tetragonal BaH2 (barium dihydride) (#136) was studied in DFT (LDA), where its 1/α at 30.4 nm (TDDFT) equals 94.8 nm, its 1/α at 58.4 nm (TDDFT) equals 10.8 nm, its reflectance at a wavelength of 30.4 nm from time-dependent density functional theory equals 0.25 %, its reflectance at a wavelength of 58.4 nm from time-dependent density functional theory equals 4.6 % and its ratio of the absorption depth at 30.4 nm to that at 58.4 nm equals 8.8.
Within DFT (LDA), cubic CeAgCs2Cl6 (#225) is found to have a 1/α at 30.4 nm (TDDFT) of 75.8 nm, a 1/α at 58.4 nm (TDDFT) of 12.4 nm, a reflectance at a wavelength of 30.4 nm from time-dependent density functional theory of 0.42 %, a reflectance at a wavelength of 58.4 nm from time-dependent density functional theory of 5.2 % and a ratio of the absorption depth at 30.4 nm to that at 58.4 nm of 6.1.
Within DFT (LDA), rhombohedral TcRe4 (#166) is found to have a 1/α at 30.4 nm (TDDFT) of 29.1 nm, a 1/α at 58.4 nm (TDDFT) of 4.1 nm, a reflectance at a wavelength of 30.4 nm from time-dependent density functional theory of 0.17 % and a reflectance at a wavelength of 58.4 nm from time-dependent density functional theory of 49.5 %.
Within DFT (LDA), rhombohedral EuKS2 (#166) is found to have a 1/α at 30.4 nm (TDDFT) of 37.4 nm, a 1/α at 58.4 nm (TDDFT) of 17.2 nm, a reflectance at a wavelength of 30.4 nm from time-dependent density functional theory of 0.66 %, a reflectance at a wavelength of 58.4 nm from time-dependent density functional theory of 2.3 % and a ratio of the absorption depth at 30.4 nm to that at 58.4 nm of 2.2.
Within DFT-r2SCAN, B2 ruthenium monoaluminide is found to have a 1/α at 30.4 nm (TDDFT) of 33.7 nm, a 1/α at 58.4 nm (TDDFT) of 7.8 nm, a reflectance at a wavelength of 30.4 nm from time-dependent density functional theory of 0.57 % and a reflectance at a wavelength of 58.4 nm from time-dependent density functional theory of 21.8 %.
monoclinic ULi2S3 (#12) was studied in DFT (LDA), where its 1/α at 30.4 nm (TDDFT) equals 44.2 nm, its 1/α at 58.4 nm (TDDFT) equals 19.7 nm, its reflectance at a wavelength of 30.4 nm from time-dependent density functional theory equals 0.35 %, its reflectance at a wavelength of 58.4 nm from time-dependent density functional theory equals 4.4 % and its ratio of the absorption depth at 30.4 nm to that at 58.4 nm equals 2.2.
Within DFT (LDA), WC-type osmium monoboride is found to have a 1/α at 30.4 nm (TDDFT) of 23.1 nm, a 1/α at 58.4 nm (TDDFT) of 4.4 nm, a reflectance at a wavelength of 30.4 nm from time-dependent density functional theory of 1.79 % and a reflectance at a wavelength of 58.4 nm from time-dependent density functional theory of 43.5 %.
rock-salt zirconium monosulfide was studied in DFT (LDA), where its 1/α at 30.4 nm (TDDFT) equals 10.2 nm, its 1/α at 58.4 nm (TDDFT) equals 12.2 nm, its reflectance at a wavelength of 30.4 nm from time-dependent density functional theory equals 2.55 %, its reflectance at a wavelength of 58.4 nm from time-dependent density functional theory equals 21.7 % and its ratio of the absorption depth at 30.4 nm to that at 58.4 nm equals 0.80.
Within DFT (LDA), tetragonal PuCl2 (#136) is found to have a 1/α at 30.4 nm (TDDFT) of 30.1 nm, a 1/α at 58.4 nm (TDDFT) of 12.4 nm, a reflectance at a wavelength of 30.4 nm from time-dependent density functional theory of 0.59 %, a reflectance at a wavelength of 58.4 nm from time-dependent density functional theory of 4.4 % and a ratio of the absorption depth at 30.4 nm to that at 58.4 nm of 2.4.
Within DFT (LDA), hexagonal AcCl3 (actinium trichloride) (#176) is found to have a 1/α at 30.4 nm (TDDFT) of 130.8 nm, a 1/α at 58.4 nm (TDDFT) of 7.2 nm, a reflectance at a wavelength of 30.4 nm from time-dependent density functional theory of 0.48 %, a reflectance at a wavelength of 58.4 nm from time-dependent density functional theory of 11.1 % and a ratio of the absorption depth at 30.4 nm to that at 58.4 nm of 18.1.
tetragonal NpCl4 (neptunium(IV) chloride) (#141) was studied in DFT (LDA), where its 1/α at 30.4 nm (TDDFT) equals 48.9 nm, its 1/α at 58.4 nm (TDDFT) equals 9.1 nm, its reflectance at a wavelength of 30.4 nm from time-dependent density functional theory equals 0.59 %, its reflectance at a wavelength of 58.4 nm from time-dependent density functional theory equals 10.5 % and its ratio of the absorption depth at 30.4 nm to that at 58.4 nm equals 5.4.
Within DFT (LDA), tetragonal CrK2Cl6 (#139) is found to have a 1/α at 30.4 nm (TDDFT) of 82.0 nm, a 1/α at 58.4 nm (TDDFT) of 9.3 nm, a reflectance at a wavelength of 30.4 nm from time-dependent density functional theory of 0.52 %, a reflectance at a wavelength of 58.4 nm from time-dependent density functional theory of 8.9 % and a ratio of the absorption depth at 30.4 nm to that at 58.4 nm of 8.8.
monoclinic InMg2AgS4 (#8) was studied in DFT (LDA), where its 1/α at 30.4 nm (TDDFT) equals 46.1 nm, its 1/α at 58.4 nm (TDDFT) equals 21.6 nm, its reflectance at a wavelength of 30.4 nm from time-dependent density functional theory equals 0.13 %, its reflectance at a wavelength of 58.4 nm from time-dependent density functional theory equals 3.0 % and its ratio of the absorption depth at 30.4 nm to that at 58.4 nm equals 2.1.
LuPt2B (P6222) was studied in DFT (LDA), where its 1/α at 30.4 nm (TDDFT) equals 10.3 nm, its 1/α at 58.4 nm (TDDFT) equals 8.3 nm, its reflectance at a wavelength of 30.4 nm from time-dependent density functional theory equals 2.77 % and its reflectance at a wavelength of 58.4 nm from time-dependent density functional theory equals 10.0 %.
Within DFT (LDA), EuB6 (Pm-3m) is found to have a 1/α at 30.4 nm (TDDFT) of 34.6 nm, a 1/α at 58.4 nm (TDDFT) of 13.4 nm, a reflectance at a wavelength of 30.4 nm from time-dependent density functional theory of 1.29 % and a reflectance at a wavelength of 58.4 nm from time-dependent density functional theory of 7.8 %.
cubic NiRa2Cl6 (#225) was studied in DFT (LDA), where its 1/α at 30.4 nm (TDDFT) equals 88.7 nm, its 1/α at 58.4 nm (TDDFT) equals 7.1 nm, its reflectance at a wavelength of 30.4 nm from time-dependent density functional theory equals 0.43 %, its reflectance at a wavelength of 58.4 nm from time-dependent density functional theory equals 21.2 % and its ratio of the absorption depth at 30.4 nm to that at 58.4 nm equals 12.4.
tetragonal Be5CN2 (#119) was studied in DFT (LDA), where its 1/α at 30.4 nm (TDDFT) equals 45.1 nm, its 1/α at 58.4 nm (TDDFT) equals 8.6 nm, its reflectance at a wavelength of 30.4 nm from time-dependent density functional theory equals 1.05 % and its reflectance at a wavelength of 58.4 nm from time-dependent density functional theory equals 33.9 %.
Within DFT (LDA), Ru3OsB8 (Pmm2) is found to have a 1/α at 30.4 nm (TDDFT) of 23.6 nm, a 1/α at 58.4 nm (TDDFT) of 5.4 nm, a reflectance at a wavelength of 30.4 nm from time-dependent density functional theory of 1.44 % and a reflectance at a wavelength of 58.4 nm from time-dependent density functional theory of 32.9 %.
Within DFT-r2SCAN, WRe2Al (Fm-3m) is found to have a 1/α at 30.4 nm (TDDFT) of 40.8 nm, a 1/α at 58.4 nm (TDDFT) of 6.8 nm, a reflectance at a wavelength of 30.4 nm from time-dependent density functional theory of 0.11 % and a reflectance at a wavelength of 58.4 nm from time-dependent density functional theory of 29.6 %.
Within DFT (LDA), trigonal Ru2SrO6 (#162) is found to have a 1/α at 30.4 nm (TDDFT) of 17.3 nm, a 1/α at 58.4 nm (TDDFT) of 9.7 nm, a reflectance at a wavelength of 30.4 nm from time-dependent density functional theory of 1.21 % and a reflectance at a wavelength of 58.4 nm from time-dependent density functional theory of 5.4 %.
Within DFT-r2SCAN, rhombohedral perovskite lanthanum aluminum oxide is found to have a 1/α at 30.4 nm (TDDFT) of 22.4 nm, a 1/α at 58.4 nm (TDDFT) of 7.3 nm, a reflectance at a wavelength of 30.4 nm from time-dependent density functional theory of 2.09 % and a reflectance at a wavelength of 58.4 nm from time-dependent density functional theory of 8.7 %.
monoclinic Gd2LiS3 (#15) was studied in DFT (LDA), where its 1/α at 30.4 nm (TDDFT) equals 25.5 nm, its 1/α at 58.4 nm (TDDFT) equals 20.4 nm, its reflectance at a wavelength of 30.4 nm from time-dependent density functional theory equals 0.72 %, its reflectance at a wavelength of 58.4 nm from time-dependent density functional theory equals 2.8 % and its ratio of the absorption depth at 30.4 nm to that at 58.4 nm equals 1.3.
Within DFT (LDA), cubic caesium germanium chloride (#221) is found to have a 1/α at 30.4 nm (TDDFT) of 127.4 nm, a 1/α at 58.4 nm (TDDFT) of 13.8 nm, a reflectance at a wavelength of 30.4 nm from time-dependent density functional theory of 0.37 %, a reflectance at a wavelength of 58.4 nm from time-dependent density functional theory of 8.7 % and a ratio of the absorption depth at 30.4 nm to that at 58.4 nm of 9.2.
Within DFT (LDA), Li2S2 (P42/mnm) is found to have a 1/α at 30.4 nm (TDDFT) of 616.5 nm, a 1/α at 58.4 nm (TDDFT) of 27.2 nm, a reflectance at a wavelength of 30.4 nm from time-dependent density functional theory of 0.10 %, a reflectance at a wavelength of 58.4 nm from time-dependent density functional theory of 4.6 % and a ratio of the absorption depth at 30.4 nm to that at 58.4 nm of 22.7.